Task: estimate the r²SCAN result for Ca5Al2Si3O14 [C2/c].
Answer: mean atomic volume 10.4 A^3/atom

Q: What does r2SCAN+rVV10 give for Gd2Sb [I4/mmm]?
A: The mean atomic volume is 28.8 A^3/atom.

Task: estimate the r2SCAN+rVV10 result for KNa3Al4Se6 [C2/m].
Answer: mean atomic volume 24.8 A^3/atom

Task: estimate the r2SCAN+rVV10 result for Ba3LaV3O12 [Cm].
Answer: mean atomic volume 15.2 A^3/atom

Q: What does r²SCAN give for BiSc4Te3 [P63/mmc]?
A: The mean atomic volume is 26.1 A^3/atom.

Task: estimate the LDA result for Ti10Ge3As3 [P-62m].
Answer: mean atomic volume 15.1 A^3/atom

Q: What does r²SCAN give for InAlN2 [P1] (no spin)?
A: The mean atomic volume is 12.8 A^3/atom.

Q: What does r²SCAN give for SnSi7 [P-43m]?
A: The mean atomic volume is 21.7 A^3/atom.

Task: estimate the r2SCAN+U result for Mg3VO4 [P2/c].
Answer: mean atomic volume 9.5 A^3/atom

Q: What does r2SCAN+rVV10 give for Zr5Sb3 [Pnma]?
A: The mean atomic volume is 22.6 A^3/atom.

Task: estimate the r²SCAN result for IrGe32Si31 [P-43m].
Answer: mean atomic volume 21.3 A^3/atom

Task: estimate the r²SCAN result for Ag2MgSnTe4 [I-4].
Answer: mean atomic volume 33.6 A^3/atom